HSE06 predicts that Sr$_4$As$_2$O (I4/mmm) has a calculated VBM–CBM gap of 1.83 eV.
r2SCAN+rVV10 predicts that wolframite indium niobate has a maximum directional lattice thermal conductivity at 300 K from the Boltzmann transport equation with r2SCAN of 13.00 W/(m·K).
r2SCAN+rVV10 predicts that Bi$_7$Ta$_3$O$_{18}$ (P1) has an incompressibility of 90 GPa.
r2SCAN predicts that LaFe$_2$Al$_8$ (Pbam) has a crystallographic density D$_x$ of 4.24 g/cc, an E$_{hull}$ (compound itself excluded from the hull) of -27 meV atom⁻¹, a cohesive energy (E$_{coh}$) of 4.17 eV per atom and a Fermi-level density of states of 0.25 per eV per atom.
Boltzmann equation in r2SCAN gives Mg2Sn2As3P (C2) a wave-like tunneling fraction of the lattice thermal conductivity at 300 K from the Boltzmann transport equation with r2SCAN of 0.00 %, an anisotropy factor κ$_{lat}$(max)/κ$_{lat}$(min) at T = 300 K from the BTE with the r2SCAN meta-GGA of 1.18, a smallest principal value of the lattice thermal conductivity tensor at 300 K from the Boltzmann transport equation with r²SCAN of 11.96 W/(m·K), a mean fractional phonon linewidth at T = 300 K from r²SCAN Boltzmann transport calculations of 0.80 % and a directionally averaged lattice thermal conductivity κ$_L$ at 300 K from the r2SCAN phonon BTE of 12.77 W/(m·K).
r2SCAN gives Ta$_3$VO$_8$ (Cm) a shear modulus μ of 60 GPa and an E-modulus of 159 GPa.
r2SCAN's bands fitted to HSE06's (with spin-orbit coupling) predicts that zinc-blende GeSi (F$\bar{4}$3m) has a signed HSE06+SOC energy gap of the underlying bands (negative = overlap) of 1.04 eV.
r2SCAN+U predicts that schafarzikite-type NiSb$_2$O$_4$(110) has a VBM depth below vacuum of 6.21 eV.
Slack's formula on r2SCAN's elastic constants predicts that YAlTeO$_6$ (P$\bar{3}$1c) has a κ$_L$ (Slack, 300 K) of 9.5 W/(m·K).
r2SCAN predicts that HfTi$_2$N$_4$ (Cmcm) (remark: without scattering by electrons; metallic, and in good metals electrons carry most of the heat; the lattice part leaves out scattering by electrons, so may be too high) has a κ$_{lat}$ along the a axis at 300 K from the phonon Boltzmann equation in r2SCAN of 13.77 W/(m·K), a κ$_L$ along b at 300 K (r2SCAN, phonon BTE) of 5.30 W/(m·K), a lattice thermal conductivity κ$_L$ in the c direction at 300 K from the phonon BTE with the r2SCAN functional of 5.16 W/(m·K), an average lattice thermal conductivity κ$_L$ at 300 K without isotope scattering (Boltzmann transport equation, r2SCAN) of 8.12 W/(m·K) and a maximum directional lattice thermal conductivity at 300 K from the Boltzmann transport equation with r2SCAN of 13.77 W/(m·K).
r2SCAN+U predicts that Mg8V5O16 (C2/m) (remark: the magnetic order is undecided) has a magnetization M of 0.00 μ_B/atom.
r2SCAN predicts that NaSrB$_{12}$ (Fm$\bar{3}$m) has a ΔE$_f$ of -0.31 eV per atom.
r2SCAN+rVV10 gives the (31-1) surface of Zn2Sn2Sb3As (C2) an E$_{surf}$ of 0.63 J m⁻².
r2SCAN gives Mg$_2$In$_2$S$_5$ (P$\bar{3}$m1) a r2SCAN electronic dielectric constant of 5.26.
r2SCAN, Reuss's bound at 300 K gives Zr$_8$GeSi$_7$ (P$\bar{1}$) a Reuss bulk modulus K$_R$ at 300 K (r2SCAN) of 141.6 GPa.
r2SCANh gives Cu$_2$Al$_2$TeSe$_3$ (C2) a static dielectric constant ε$_0$ of 8.7.
r2SCAN predicts that Co$_4$NiCd$_5$ (P4/mmm) has a ΔE$_f$ of 0.28 eV per atom.
Measurements on Al5O6(BO3) (Cmc21) find a density of 2.92 g/cm³ (ceramic, 99% dense). B3LYP gives Al$_5$O$_6$(BO$_3$) (Cmc2$_1$) a calculated minimum direct energy gap of 7.05 eV, a crystallographic density D$_x$ of 2.90 g/cc and an E$_{hull}$ (compound itself excluded from the hull) of -36 meV atom⁻¹.
r2SCAN+rVV10 predicts that PbNd2Si2Se8 (C2/c, No. 15) has a ΔE$_f$ of -1.21 eV per atom.
r2SCAN predicts that Sc$_2$SeS$_2$ (Immm) has a volume of 22.8 A^3/atom.
r2SCAN gives triclinic CaGe$_2$O$_5$(110) an E$_{surf}$ of 0.68 J m⁻².
PBEsol predicts that Ca$_5$Si$_2$Sb (I4/mcm) has a crystallographic density D$_x$ of 2.91 g/cc, an E$_{hull}$ (compound itself excluded from the hull) of -30 meV atom⁻¹ and a Fermi-level density of states of 0.37 per eV per atom.
r2SCAN predicts that LiTbSe$_2$ (R$\bar{3}$m) has an incompressibility of 44 GPa.
r2SCAN predicts that Sc$_6$RhTe$_2$(11$\bar{2}$0) (P$\bar{6}$2m) has an E$_{surf}$ of 0.95 J m⁻².